Computed values

| compound | system | method | remark | moment on the Co solute atom [μB] |
|---|---|---|---|---|
| Σ5 (210)[001] symmetric tilt GB in CsCl-type NiAl with Co on Al sites | 2.73 solutes per nm² of boundary | DFT (PBEsol) | the functionals differ on the solute's moment | 0.98 |